- Co2CuAl2 (space group R-3m), neutral V_Al, relative to the pure elements, supercell of 35 atoms: SevenNet-0 (machine-learned potential) E_f 1.37 eV
- BaTiNiAs2 (space group I-4m2), (100) surface, 12.0 Å film: DFT (PBEsol) (remark: doubtful) vacuum work function 3.85 eV
- Cd5S2Se2Te (space group Cm): DFT (r2SCAN) cell volume per atom 28.5 A^3/atom
- ordered MoSe0.5Te1.5 (space group P2/m), nanosheet, 2 monolayers: r²SCAN+rVV10 cleaving energy 0.38 J/m2
- HfZrS2Se2 (space group P3m1), Sb_Se (site 4 of 4), 1 in every 16 substituted: HSE06+D3(BJ) computed energy of the lowest unoccupied state relative to the highest occupied state 0.000 eV
- Cu2HgBr3I (space group P1), neutral V_Cu (site 1 of 2), relative to the pure elements, supercell of 35 atoms: r²SCAN+SOC (remark: doubtful: it includes the strain energy of another functional's geometry) E_f -0.04 eV
- HfRuPtSi2 (space group I-4m2): r²SCAN+SOC near-Fermi-level density of states (DOS, window half-width ≈ 0.4 eV) 0.341 states/eV per atom
- Pd5PtCu4 (space group P2/m): MS1 near-Fermi-level density of states (DOS, window half-width ≈ 0.4 eV) 0.830 states/eV per atom
- Ti4GaC2S (space group P-6m2), Zn_Ga, 1 in every 4 substituted: DFT (PBEsol) ΔE_sub 0.97 eV
- Cu2NiIn (space group Cmcm): DFT (r2SCAN) crystallographic density D_x 9.332 g/cm³, average distance from each atom to its closest neighbor 2.551 Å, a 5.279 Å, unit cell dimension b 9.421 Å, lattice parameter c 4.302 Å, mean separation ⟨d⟩ between copper and its 12 closest neighbors 2.659 Å
- ZrSeTe, neutral V_Se in a sheet, relative to the pure elements, supercell of 36 atoms: DFT (PBEsol) E_f 2.67 eV
- Pt2Au13 (space group P-1), neutral Au vacancy (site 4 of 7), 30-atom cell, Au-rich: DFT (r2SCAN) E_f 0.58 eV
- Ir3RhAl4 (space group I4/mmm): DFT (PBEsol) computed bandgap energy 0.00 eV
- Gd2Co2BC3 (space group P1): PET-OMat-S (machine-learned potential) bulk modulus K 151 GPa
- LaAu2AgAl2 (space group P-3m1): hybrid DFT (HSE06) (remark: doubtful: it includes the strain energy of another functional's geometry) ΔE_f -0.62 eV atom⁻¹
- Ga4Al2AsSb5 (space group P1), Sn_Ga (next to 4 Sb), 1 in every 12 substituted: DFT (r2SCAN) a 6.109 Å, unit cell dimension b 7.460 Å, lattice parameter c 8.662 Å, mean dopant-site bond length (CN = 4) 2.822 Å, relative change in volume per atom 2.167 %
- Mg2ScZn (space group P4mm): hybrid DFT (HSE06) near-Fermi-level density of states (DOS, window half-width ≈ 0.4 eV) 0.477 states/eV per atom
- ordered Cd0.2Zn0.8Te (space group Cm), (010) slab, 4.3-Å-thick slab: hybrid DFT (HSE06) E_surf 0.20 J/m2
- Bi3SbSe4Cl4 (space group Cm): HSE06+D3(BJ) computed bandgap energy 1.61 eV
- WTiSiC3 (space group P3m1), Ge_C (next to 1 Ti and 3 W), 1 in every 12 substituted: optB86b-vdW near-Fermi-level density of states (DOS, window half-width ≈ 0.4 eV) 0.339 states/eV per atom
- NiAgCu4 (space group P-3m1): DFT (PBEsol) bulk modulus K 164 GPa
- RbNa2Bi (space group Pmmn), (010) slab, 10.8-Å-thick slab: DFT (PBEsol) E_surf 0.28 J/m2
- Au5Ag4Zn4 (space group P-1), neutral Au_i, relative to the pure elements, supercell of 26 atoms: r²SCAN+SOC (remark: doubtful: it includes the strain energy of another functional's geometry) E_f 0.90 eV
- YbRh6P4 (space group P3), S_P (9-fold site), 1 in every 12 substituted: hybrid DFT (HSE06) near-Fermi-level density of states (DOS, window half-width ≈ 0.4 eV) 0.382 states/eV per atom